First-principles data

| crystal | symmetry | case | theory | calculated E_gap [eV] |
|---|---|---|---|---|
| Y3Au4Ga2 | C2/m | (010) surface, 4.5 Å thin film | DFT-HSE06 | 0.00 |
| LiAgCdGeSe3Te | P1 | - | GW (G₀W₀@r²SCAN) | 1.58 |
| PdSiS3 | C2/m | - | rev-vdW-DF2 | 1.07 |
| ZrWCoSi2 | I-4m2 | (100) surface, 3.7 Å thin film | BLYP | 0.00 |